DFT results

According to r²SCAN, a neutral Mg vacancy (VMg) (site 1 of 2) in Mg4CdZnO6 (space group C2/m) (24 atoms per supercell, pure elements as reference) has an E_form of 8.4 eV.